Simulation summary

ScGa2BN4 [Pm]; r2SCAN0; calculated min. direct gap 4.642 eV
trigonal HfSTe [P3m1, No. 156]; r2SCAN+rVV10 (remark: doubtful: the gap is so narrow that the bands may be crossed or inverted); calculated min. direct gap 0.817 eV